SevenNet-0 (machine-learned potential) gives a neutral O interstitial in Ga4P3As [Cc] (32-atom cell, from the pure elements) a formation energy of -1.00 eV.
rev-vdW-DF2 gives a neutral Ge vacancy (site 2 of 7) in Ge13C [I-4m2] (28-atom cell, C-rich) (remark: doubtful: it includes the strain energy of another functional's geometry) a formation energy of 1.74 eV.
HSE06 predicts that a neutral scandium interstitial (Scᵢ) in MgY₃Sc₃Se₈ [R3̄m] (30-atom cell, from the pure elements) (remark: doubtful: it includes the strain energy of another functional's geometry) has a formation energy of 0.26 eV.
PBEsol gives a neutral Te vacancy (next to 3 Pd and 1 Ta) in a sheet of TaPdNiTe3 (36-atom cell, from the pure elements) a formation energy of 2.00 eV.
PBEsol predicts that a neutral missing gold atom (v_Au) in YAuO₂ [R3̄m] (28-atom cell, from the pure elements) has a formation energy of 1.25 eV.
HSE06 gives a neutral gold interstitial (Auᵢ) in CaAu₂ [Imma] (24-atom cell, Ca-rich) (remark: doubtful: it includes the strain energy of another functional's geometry) a formation energy of 1.81 eV.
PBEsol gives a neutral missing silver atom (v_Ag) (site 3 of 3) in La₄PdAg₃ [Pmm2] (32-atom cell, from the pure elements) a formation energy of 1.19 eV.
SevenNet-0 (machine-learned potential) gives a neutral Cd vacancy in TiHg2Cd [P4/mmm] (32-atom cell, from the pure elements) a formation energy of 0.17 eV.
r2SCAN predicts that a neutral missing gold atom (v_Au) in Rb₃K₂AuBi₂ [R3̄m] (32-atom cell, from the pure elements) has a formation energy of 1.35 eV.
N12 gives a neutral missing indium atom (v_In) (next to 1 N) in In₄NP₃ [Pmm2] (32-atom cell, from the pure elements) (remark: doubtful: it includes the strain energy of another functional's geometry) a formation energy of 4.51 eV.
HSE06 predicts that a neutral Hf vacancy in Ba3YHf2O9 [P-3m1] (30-atom cell, from the pure elements) (remark: doubtful: it includes the strain energy of another functional's geometry) has a formation energy of 21.72 eV.
r2SCAN predicts that a neutral aluminum-on-antimony antisite defect (Al_Sb) (site 3 of 3) in Ga₆AlAsSb₆ [Imm2] (28-atom cell, from the pure elements) (remark: doubtful) has a formation energy of 2.00 eV.
HSE06 predicts that a neutral missing palladium atom (v_Pd) in Mg₂PdBi [P4/mmm] (32-atom cell, from the pure elements) (remark: doubtful: it includes the strain energy of another functional's geometry) has a formation energy of 1.79 eV.
PBEsol gives a neutral Al vacancy in HfTi4Al2C3 [R-3m] (40-atom cell, from the pure elements) a formation energy of 2.90 eV.
PET-MAD-S 1.6+D3(BJ) (machine-learned potential) gives a neutral selenium interstitial (Seᵢ) in Bi₃Sb₃Se₂Te₇ [P1] (30-atom cell, from the pure elements) a formation energy of 0.87 eV.
r2SCAN gives a neutral aluminum-on-niobium antisite defect (Al_Nb) in TiAlNb₂C₄ [P1̄] (32-atom cell, from the pure elements) a formation energy of 2.36 eV.
MS0 gives a neutral missing carbon atom (v_C) (site 3 of 6) in Hf₃ZrC₃N [Cm] (48-atom cell, from the pure elements) (remark: doubtful: it includes the strain energy of another functional's geometry) a formation energy of 1.64 eV.
PBEsol gives a neutral Rh vacancy in Sr2Rh3Zn [R-3m] (24-atom cell, from the pure elements) a formation energy of 1.11 eV.
PBEsol gives a neutral missing copper atom (v_Cu) in YCuSi [P6₃/mmc] (24-atom cell, from the pure elements) a formation energy of 1.40 eV.
MACE-MPA-0 (machine-learned potential) gives a neutral missing germanium atom (v_Ge) (5-fold site) in SrMg₄Ge₃ [P4/mmm] (32-atom cell, from the pure elements) a formation energy of 1.59 eV.
AM05 gives a neutral platinum-on-tungsten antisite defect (Pt_W) in W₂RuPt [I4/mmm] (32-atom cell, from the pure elements) (remark: doubtful: it includes the strain energy of another functional's geometry) a formation energy of 0.12 eV.
HSE06 gives a neutral missing scandium atom (v_Sc) in Sc₄PS₄ [I4/m] (36-atom cell, from the pure elements) (remark: doubtful: it includes the strain energy of another functional's geometry) a formation energy of 3.21 eV.
HSE06 gives a neutral rhodium-on-aluminum antisite defect (Rh_Al) in Rh₃Al [P4/mbm] (32-atom cell, Al-rich) (remark: doubtful: it includes the strain energy of another functional's geometry) a formation energy of 4.21 eV.
r²SCAN+rVV10 gives a neutral missing yttrium atom (v_Y) (next to 8 Mg and 6 Y) in Mg₂Y₃Sc [P4/mmm] (54-atom cell, from the pure elements) a formation energy of 1.92 eV.